At the DFT-LDA level, SnGeS₄ (space group I-4) (remark: doubtful: it relaxed to a cell whose proportions differ from the given one's by over 8%) shows a mixing enthalpy with respect to I-42d GeS₂ and I-42d SnS₂ of -3.756 meV per atom.